Calculated properties

non-crystalline SiO₂ with 4.1 surface OH groups per square nanometer, (cyclopentadienyl)tris(dimethylamido)hafnium adsorbed, surface cell area 1.45 nm²
functional: transition-state theory on optB88-vdW//r²SCAN+rVV10
remark: not checked against measurements; one patch of a glass that a learned potential made; the slab has a lower form
Arrhenius activation energy for molecular desorption (250 °C): 1.42 eV
common logarithm of k_des in s⁻¹ for the molecularly adsorbed species leaving intact at 150 °C: 3.7
common logarithm of k_des in s⁻¹ for the molecularly adsorbed species leaving intact at 250 °C: 6.9
common logarithm of k_des in s⁻¹ for the molecularly adsorbed species leaving intact at 350 °C: 9.1
common logarithm of k_des in s⁻¹ for the molecularly adsorbed species leaving intact at 450 °C: 10.7